Computed values

CrPSe4 (C2/m), sheet, 2 layers | DFT (LDA) | largest local magnetic moment (spin contribution) 2.613 Bohr magnetons
In$_{2}$N$_{5}$Sc$_{2}$Y (R3m), point defect Y$_\text{Sc}^{0}$ (site 2 of 2), simulation box of 30 atoms | DFT-r2SCAN | average outward displacement of the defect's nearest neighbors 0.067 Å | maximum change in position of a host atom 0.075 Å
GaInSe$_{2}$ (P6$_{3}$mc), two-dimensional (2D) nanosheet, 3 layers thick | HSE06@PBE (remark: doubtful) | VBM depth below vacuum 5.56 eV
tellurium (C2) | MACE-MPA-0+D3(BJ) (machine-learned potential) (remark: doubtful: it relaxed to a cell whose proportions differ from the given one's by over 8%) | bulk modulus K 46 GPa [experiment: Te (P3121): bulk modulus 23 GPa (298 K, isothermal)]
MoSe$_{4}$Zr (P$\bar{6}$m2), point defect P$_\text{Se}$ (next to 3 Zr), 1/16 substitution | r2SCAN+SOC | N(E) within ~0.4 eV of E$_{F}$ 0.185 states/eV per atom
SnGeO4 (P21/c), (010) surface, 7.0 Å film | PW91 | E$_{vac}$ − E$_{CBM}$ 6.28 eV
GeSe$_{6}$Sn$_{2}$ (P$\bar{3}$1m), two-dimensional (2D) nanosheet, 1 ML | PBE+D3(BJ) | average nearest-neighbor distance 2.620 Å | vertical height h between the lowest and highest atoms 3.140 Å | a-axis lattice constant 6.499 Å
Ba$_{3}$O$_{7}$Zr$_{2}$ (I4/mmm), point defect V$_\text{O}^{0}$ (site 2 of 3), simulation box of 24 atoms | DFT-PBE | cell spin magnetic moment 0.089 Bohr magnetons | largest local magnetic moment (spin contribution) 0.007 Bohr magnetons
Nb2TiMoN4 (P-3m1), W substituting for Ti, 1 in 4 | DFT-PBE | N(E) within ~0.4 eV of E$_{F}$ 0.404 states/eV per atom
AlGaH$_{6}$ (Imma) | PBE+D3 | directional harmonic mean hole mass ⟨1/m$_{h}$*⟩⁻¹ 0.539 m_0 | Voigt–Reuss–Hill shear modulus 30.85 GPa | Young's modulus (Voigt–Reuss–Hill average) 70.51 GPa | highest Γ-point phonon frequency of the simulation cell 1854 cm⁻¹ | ΔH$_{mix}$ relative to AlH$_{3}$ (Fd$\bar{3}$m) and GaH$_{3}$ (Fd$\bar{3}$m) 13.64 meV per atom
HfZrO4 (Pc) | DFT-r2SCAN | enthalpy of formation -3.85 eV per atom
(11$\bar{2}$0)-oriented CdS$_{2}$Zn surface (R3m), 6.0 Å thick layer | DFT-PBE | surface energy 0.37 J/m^2
O$_{6}$Sn$_{2}$TiZr (P4mm) | LDA+U | electron band mass 0.30 m_0
O$_{6}$SbSn$_{2}$Tl (Amm2) | DFT-PBEsol | a-axis lattice constant 8.125 Å | unit cell dimension b 5.761 Å | lattice parameter c 5.890 Å | density ρ 7.946 g/cc | average nearest-neighbor distance 2.102 Å | shortest interatomic distance 2.013 Å
Sb2PS2 (C2/m) | PET-OMAD-S (machine-learned potential) | enthalpy of formation -0.18 eV per atom
(010)-oriented MgO$_{2}$Sn surface (P2$_{1}$/m), 5.3 Å thick layer | DFT-PBEsol | average nearest-neighbor distance 2.014 Å | slab thickness between the outermost nuclei 3.647 Å | shortest interatomic distance 1.967 Å